At the r2SCAN meta-GGA level, InGaAl2Te6 in P1 shows an electronic dielectric permittivity εel (r2SCAN meta-GGA) of 7.82.
At the r²SCAN+rVV10 level, Sr3GeSe3S in R3m shows a mass per unit volume of 4.37 g/cm^3, a ΔE vs. competing phases of 37 meV/atom and an E_coh per atom of 4.49 eV/atom.
At the r²SCAN+rVV10 level, the (10-10) facet of La5Bi3 in P63/mcm shows a surface formation energy of 0.90 J/m2.
According to r2SCAN meta-GGA, VP2O7 in I212121 has a shear modulus of elasticity of 40 GPa and an elastic modulus of 94 GPa.
According to r²SCAN+rVV10, Li3SrAlO4 in P-1 has a compression modulus of 94 GPa.
According to r2SCAN meta-GGA, MnP-type vanadium(II) sulfide (spin-restricted) has a formation energy from the elements of -1.04 eV/atom. Experimentally, VS (phase not stated) has a formation enthalpy of -188 kJ/mol (298 K).
According to r2SCAN meta-GGA, the (111) facet of iron monosilicide in Pnma has a workfunction of 4.50 eV.
According to r2SCAN meta-GGA, Ba3LaH9 in P3m1 has a mean atomic volume of 17.7 Å3/atom.
At the r²SCAN+U+rVV10 level, the (130) facet of Cu3O4 in Cmmm shows a workfunction of 7.05 eV.
According to r²SCAN+rVV10, KPtGaSe4 in Pnma has a mean atomic volume of 27.3 Å3/atom.
According to r2SCAN meta-GGA, the (0001) surface of MgCdS2 in R32 has a surface formation energy of 0.37 J/m2.
At the r2SCAN meta-GGA level, MgPS3F in R-3 shows an electronic dielectric permittivity εel (r2SCAN meta-GGA) of 4.02.
At the r2SCAN meta-GGA level, LiMgGaP2 in Fdd2 shows a net magnetization of 0.00 μB per atom.
According to r2SCAN meta-GGA, a neutral vacant N site in HfTi2Sn3B2O9N2 in P312 (nitrogen-rich environment) has a formation energy E_f of 8.38 eV.
At the HSE06 hybrid DFT level, Sr3Lu(BO3)3 in P1 shows a formation energy from the elements of -3.02 eV/atom.
According to r2SCAN meta-GGA, Y12Co4H in P1 has a mass per unit volume of 5.07 g/cm^3, an E_coh per atom of 4.24 eV/atom and a DOS at EF of 0.912 per eV per atom.
According to r²SCAN+rVV10, Na2Li2Ru7Ga2Al6 in Cmcm has a net magnetization of 0.00 μB per atom.
At the r2SCAN meta-GGA level, GdSc15O24 in Pm shows a calculated band-gap energy of 4.54 eV.
According to HSE06+D3, CaMgTe2 in I-42d has a net magnetization of 0.00 μB per atom.
According to r2SCAN meta-GGA, the (211) facet of AgBi5Nb4O18 in Pmc21 has a surface formation energy of 0.97 J/m2.
According to HSE06 hybrid DFT, Na2Mg5Al18O32F2 in C2/m has a calculated direct band gap of 5.70 eV.
At the r²SCAN+rVV10 level, K2SrAl4Si4 in I4/mmm shows a compression modulus of 37 GPa.
At the r2SCAN meta-GGA level, Hf5Ir2Cu3AlSn4 in P1 shows a formation energy from the elements of -0.57 eV/atom.
According to r2SCAN meta-GGA, NbVO5 in P4/nmm has a net magnetization of 0.00 μB per atom.